Calculated properties

Q: What does DFT-r2SCAN give for Cr3NbS8 in R-3m?
A: The μ_Cr is 2.53 μ_B and the μ_Nb is 0.07 μ_B.

Q: What does r²SCAN+U give for SmMoO4 in C2/c?
A: The Mo–O nearest-neighbor distance is 1.85 Å and the Sm–O nearest-neighbor distance is 2.35 Å.

Q: What does DFT-r2SCAN give for Hf3VPd12 in P4/mmm?
A: The average Bader volume per Hf atom is 12.4 Å³, the average Bader volume per V atom is 10.7 Å³ and the average Bader volume per Pd atom is 16.7 Å³.

Q: What does DFT-r2SCAN give for ScZr2As2 in P4/mbm?
A: The N_3d(E_F) of Sc in states/(eV·Sc atom) is 0.70, the N_4d(E_F) of Zr in states/(eV·Zr atom) is 0.59, the N_4s(E_F) of As in states/(eV·As atom) is 0.007 and the N_4p(E_F) of As in states/(eV·As atom) is 0.036.

Task: estimate the DFT-r2SCAN result for Tm3PbC in Pm-3m.
Answer: unscreened plasma energy of the conduction electrons 3.54 eV, ħω of the lowest plasmon 8.35 eV, opaque-surface solar absorptance α_sol 55 %, visible light transmittance of a 10 nm film 27 % and average imaginary part of the interband relative permittivity (800–2500 nm) 10

Task: estimate the DFT-r2SCAN result for NaLaCr2O8 in I-4m2.
Answer: m_e* 1.40 m₀

Task: estimate the r²SCAN+rVV10 shifted to the HSE06 gap result for Rb2Hg3Te4 in Pbcn.
Answer: long-wavelength limit of the optical refractive index n_∞ 2.77, ε_∞ 7.69, n at 589 nm 3.46, long-wavelength Δn 0.275, birefringence Δn at 589 nm 0.404 and E_onset (direct absorption, α = 1/μm) 1.95 eV

Q: What does r²SCAN+rVV10 give for CdInGaTeSe3 in P1?
A: The Ga–Se nearest-neighbor distance is 2.42 Å, the In–Se nearest-neighbor distance is 2.60 Å, the Ga–Te nearest-neighbor distance is 2.62 Å and the Cd–Se nearest-neighbor distance is 2.65 Å.

Task: estimate the DFT-r2SCAN result for Mg5Ti in Pmma.
Answer: N_3d(E_F) of Ti in states/(eV·Ti atom) 0.96

Q: What does DFT-r2SCAN give for La2Zn17 in R-3m?
A: The La 5d PDOS per atom integrated over occupied states is 3.4, the occupied La 5d band centre relative to E_F is -2.06 eV, the La 4f PDOS per atom integrated over occupied states is 0.2, the occupied La 4f band centre relative to E_F is -1.56 eV, the Zn 3d PDOS per atom integrated over occupied states is 10 and the occupied Zn 3d band centre relative to E_F is -7.63 eV.

Q: What does DFT-r2SCAN give for Hf3NiCu2Zn3 in P-62m?
A: The Zn 3d PDOS per atom integrated over occupied states is 9.9 and the occupied Zn 3d band centre relative to E_F is -7.20 eV.

Q: What does DFT-r2SCAN give for LaPdAuSn2 in P21/m?
A: The N_5d(E_F) of La in states/(eV·La atom) is 0.55, the N_4f(E_F) of La in states/(eV·La atom) is 0.11, the N_4d(E_F) of Pd in states/(eV·Pd atom) is 0.18, the N_5d(E_F) of Au in states/(eV·Au atom) is 0.082, the N_5s(E_F) of Sn in states/(eV·Sn atom) is 0.050 and the N_5p(E_F) of Sn in states/(eV·Sn atom) is 0.33.